[ωB97M-V/SMD//B3LYP-D4] second transition state in the aqueous cleavage of the Al-N bond of [Al(OH)3-NH2]⁻ (a cluster model of AlN in an alkali) by HCl, 3 further explicit waters, etchant at 1 mol/L, its parts already together, a path on which the metal first binds the new group; at this point: Al-N breaks: Al-N Wiberg bond order (bond to the leaving group) = 0.15, intrinsic atomic orbital charge on the central Al = 1.33 e, intrinsic atomic orbital charge on the leaving N = -0.83 e